Calculated properties

With r2SCAN+rVV10, we obtain for Sr₃AsP (P2₁/c, no. 14) a dE_g/dP of 37.8 meV/GPa, a computed volumetric deformation potential of the energy gap of -1.38 eV, a computed hydrostatic deformation potential of the lowest direct gap (dE/d ln V) of -1.38 eV and a bulk modulus B of 36.6 GPa.
With r2SCAN+rVV10, we obtain for Sr₂ZnZrSe₅ (Cmc2₁, no. 36) a dE_g/dP of -44.9 meV/GPa, a computed volumetric deformation potential of the energy gap of 2.14 eV, a computed hydrostatic deformation potential of the lowest direct gap (dE/d ln V) of 1.92 eV and a bulk modulus B of 47.6 GPa.
With r²SCAN, we obtain for marcasite-type RuSb2 (Pnnm) a dE_g/dP of 0.3 meV/GPa, a computed volumetric deformation potential of the energy gap of -0.04 eV, a computed hydrostatic deformation potential of the lowest direct gap (dE/d ln V) of -0.57 eV and a bulk modulus B of 124 GPa.
As measured, ZnSe (cubic ZnS type, F-43m) has a bulk modulus of 60 GPa (mean cation polyhedral modulus, equals crystal's by symmetry). As measured, ZnSe (zincblende, F-43m) has a pressure slope of the gap of 70 meV/GPa (direct gap). Calculations on 6H-ZnSe with r²SCAN yield a dE_g/dP of 66.0 meV/GPa, a computed volumetric deformation potential of the energy gap of -4.30 eV, a computed hydrostatic deformation potential of the lowest direct gap (dE/d ln V) of -4.30 eV and a bulk modulus B of 65.1 GPa.
With r²SCAN, we obtain for CuP2O6 (C2/c) a dE_g/dP of 23.9 meV/GPa, a computed volumetric deformation potential of the energy gap of -0.77 eV, a computed hydrostatic deformation potential of the lowest direct gap (dE/d ln V) of -0.98 eV, a d ln M/d ln V of -0.02 and a bulk modulus B of 32.2 GPa.
With r²SCAN, we obtain for BiTiNbO6 (P-31c) a dE_g/dP of -27.3 meV/GPa, a computed volumetric deformation potential of the energy gap of 3.98 eV, a computed hydrostatic deformation potential of the lowest direct gap (dE/d ln V) of 3.57 eV and a bulk modulus B of 146 GPa.
When S (orthorhombic, Fddd) is measured, the pressure slope of the gap is -74 meV/GPa (298 K, indirect gap, up to 25 GPa, optical absorption) and the bulk modulus is 7.61 GPa. Calculations on S (Cc, no. 9) with r2SCAN+rVV10 yield a dE_g/dP of -45.9 meV/GPa, a computed volumetric deformation potential of the energy gap of 0.30 eV, a computed hydrostatic deformation potential of the lowest direct gap (dE/d ln V) of 0.45 eV and a bulk modulus B of 6.6 GPa.
Calculations on Y2TeO6 (P212121) with r²SCAN yield a dE_g/dP of 42.1 meV/GPa, a computed volumetric deformation potential of the energy gap of -5.95 eV, a computed hydrostatic deformation potential of the lowest direct gap (dE/d ln V) of -6.06 eV and a bulk modulus B of 141 GPa.
With r2SCAN+U, we obtain for VOF₂ (P1, no. 1) a dE_g/dP of -44.2 meV/GPa, a computed volumetric deformation potential of the energy gap of 1.04 eV, a computed hydrostatic deformation potential of the lowest direct gap (dE/d ln V) of 0.77 eV, a d ln M/d ln V of 0.01 and a bulk modulus B of 23.5 GPa.
With r2SCAN+rVV10, we obtain for Ba₂Bi₂O₂S₃ (C2/m, no. 12) a dE_g/dP of -23.7 meV/GPa, a computed volumetric deformation potential of the energy gap of 1.09 eV, a computed hydrostatic deformation potential of the lowest direct gap (dE/d ln V) of 0.10 eV and a bulk modulus B of 46.1 GPa.
With r²SCAN, we obtain for CaVF7 (P21/m) a dE_g/dP of -29.5 meV/GPa, a computed volumetric deformation potential of the energy gap of 1.14 eV, a computed hydrostatic deformation potential of the lowest direct gap (dE/d ln V) of 1.14 eV and a bulk modulus B of 38.7 GPa.
With r2SCAN+U, we obtain for BaCaCo₂Fe₂O₇ (P1, no. 1) a dE_g/dP of -20.5 meV/GPa, a computed volumetric deformation potential of the energy gap of 2.07 eV, a computed hydrostatic deformation potential of the lowest direct gap (dE/d ln V) of 1.89 eV, a d ln M/d ln V of 0.11 and a bulk modulus B of 101 GPa.
With r2SCAN+rVV10, we obtain for PdGeS₃ (C2/m, no. 12) a dE_g/dP of -99.9 meV/GPa, a computed volumetric deformation potential of the energy gap of 2.32 eV, a computed hydrostatic deformation potential of the lowest direct gap (dE/d ln V) of 2.17 eV and a bulk modulus B of 23.2 GPa.
With r²SCAN, we obtain for NaSH (P2₁/m, no. 11) a dE_g/dP of 146 meV/GPa, a computed volumetric deformation potential of the energy gap of -3.34 eV, a computed hydrostatic deformation potential of the lowest direct gap (dE/d ln V) of -3.34 eV and a bulk modulus B of 22.9 GPa.
With r²SCAN, we obtain for DyCuOSe (P4/nmm, no. 129) (remark: 4f levels left out) a dE_g/dP of 55.0 meV/GPa, a computed volumetric deformation potential of the energy gap of -5.01 eV, a computed hydrostatic deformation potential of the lowest direct gap (dE/d ln V) of -5.01 eV and a bulk modulus B of 91.1 GPa.
Calculations on CrS₆F₂ (C2/m, no. 12) with r2SCAN+rVV10 yield a dE_g/dP of -89.6 meV/GPa, a computed volumetric deformation potential of the energy gap of 2.51 eV, a computed hydrostatic deformation potential of the lowest direct gap (dE/d ln V) of 2.11 eV, a d ln M/d ln V of 0.06 and a bulk modulus B of 28.0 GPa.
With r2SCAN+rVV10, we obtain for C₄H₁₀N₄Na₂O₇ (P1̄, no. 2) a dE_g/dP of 27.9 meV/GPa, a computed volumetric deformation potential of the energy gap of -0.62 eV, a computed hydrostatic deformation potential of the lowest direct gap (dE/d ln V) of -0.63 eV and a bulk modulus B of 22.3 GPa.
Calculations on bromide sodalite Na₄Al₃Si₃O₁₂Br with r²SCAN yield a dE_g/dP of 85.9 meV/GPa, a computed volumetric deformation potential of the energy gap of -5.12 eV, a computed hydrostatic deformation potential of the lowest direct gap (dE/d ln V) of -5.12 eV and a bulk modulus B of 59.6 GPa.
With r²SCAN, we obtain for LaCu₄Ga (F4̄3m, no. 216) a dE_g/dP of -12.6 meV/GPa, a computed volumetric deformation potential of the energy gap of 1.31 eV, a computed hydrostatic deformation potential of the lowest direct gap (dE/d ln V) of -0.87 eV and a bulk modulus B of 104 GPa.
With r2SCAN+rVV10, we obtain for Sr₃Ca₃As₄P₂ (P6̄2m, no. 189) a dE_g/dP of 4.1 meV/GPa, a computed volumetric deformation potential of the energy gap of -0.20 eV, a computed hydrostatic deformation potential of the lowest direct gap (dE/d ln V) of -0.84 eV and a bulk modulus B of 49.8 GPa.
Calculations on BaV₂O₂F₈ (P1̄, no. 2) with r2SCAN+rVV10 yield a dE_g/dP of -26.5 meV/GPa, a computed volumetric deformation potential of the energy gap of 0.96 eV, a computed hydrostatic deformation potential of the lowest direct gap (dE/d ln V) of 0.83 eV and a bulk modulus B of 36.1 GPa.
Calculations on Sr₃P₂ (Ia3̄, no. 206) with r2SCAN+rVV10 yield a dE_g/dP of 29.3 meV/GPa, a computed volumetric deformation potential of the energy gap of -1.04 eV, a computed hydrostatic deformation potential of the lowest direct gap (dE/d ln V) of -1.17 eV and a bulk modulus B of 35.7 GPa.
With r²SCAN, we obtain for CaTiN₂ (P4/nmm, no. 129) a dE_g/dP of -6.8 meV/GPa, a computed volumetric deformation potential of the energy gap of 0.96 eV, a computed hydrostatic deformation potential of the lowest direct gap (dE/d ln V) of 0.96 eV and a bulk modulus B of 142 GPa.
With r2SCAN+rVV10, we obtain for CsCeS₂ (R3̄m, no. 166) a dE_g/dP of -107 meV/GPa, a computed volumetric deformation potential of the energy gap of 4.48 eV, a computed hydrostatic deformation potential of the lowest direct gap (dE/d ln V) of 4.43 eV, a d ln M/d ln V of 0.09 and a bulk modulus B of 41.9 GPa.
With r2SCAN+rVV10, we obtain for C₁₄H₁₄Cu₂I₂N₄ (P1̄, no. 2) a dE_g/dP of -37.1 meV/GPa, a computed volumetric deformation potential of the energy gap of 0.58 eV, a computed hydrostatic deformation potential of the lowest direct gap (dE/d ln V) of 0.12 eV and a bulk modulus B of 15.7 GPa.
Calculations on Ca6NiN5 (P63/mcm) with r²SCAN yield a dE_g/dP of -7.1 meV/GPa, a computed volumetric deformation potential of the energy gap of 0.60 eV, a computed hydrostatic deformation potential of the lowest direct gap (dE/d ln V) of 0.40 eV, a d ln M/d ln V of 0.16 and a bulk modulus B of 84.8 GPa.
Calculations on Mg₄(CN₂)N₂ (Pnma, no. 62) with r²SCAN yield a dE_g/dP of 29.8 meV/GPa, a computed volumetric deformation potential of the energy gap of -3.11 eV, a computed hydrostatic deformation potential of the lowest direct gap (dE/d ln V) of -3.11 eV and a bulk modulus B of 104 GPa.
Calculations on Ba₂LaInSe₄ (P2/m, no. 10) with r2SCAN+rVV10 yield a dE_g/dP of -130 meV/GPa, a computed volumetric deformation potential of the energy gap of 5.40 eV, a computed hydrostatic deformation potential of the lowest direct gap (dE/d ln V) of 4.48 eV and a bulk modulus B of 41.5 GPa.
With r2SCAN+rVV10, we obtain for C₈H₈BiCl₃N₄ (P1̄, no. 2) a dE_g/dP of -124 meV/GPa, a computed volumetric deformation potential of the energy gap of 1.75 eV, a computed hydrostatic deformation potential of the lowest direct gap (dE/d ln V) of 1.69 eV and a bulk modulus B of 14.2 GPa.
Measurements on MnCO3 (R-3c) find a bulk modulus of 107 GPa. With r2SCAN+U, we obtain for MnCO₃ (Pnma, no. 62) a dE_g/dP of -42.7 meV/GPa, a computed volumetric deformation potential of the energy gap of 4.36 eV, a computed hydrostatic deformation potential of the lowest direct gap (dE/d ln V) of 4.36 eV, a d ln M/d ln V of 0.09 and a bulk modulus B of 102 GPa.
Calculations on SrYAgF6 (P-31c) with r²SCAN yield a dE_g/dP of -19.0 meV/GPa, a computed volumetric deformation potential of the energy gap of 0.93 eV, a computed hydrostatic deformation potential of the lowest direct gap (dE/d ln V) of 0.93 eV and a bulk modulus B of 48.8 GPa.
Calculations on Pb₂Ti₄O₉F₂ (C2/m, no. 12) with r²SCAN yield a dE_g/dP of 1.7 meV/GPa, a computed volumetric deformation potential of the energy gap of -0.22 eV, a computed hydrostatic deformation potential of the lowest direct gap (dE/d ln V) of -1.26 eV and a bulk modulus B of 124 GPa.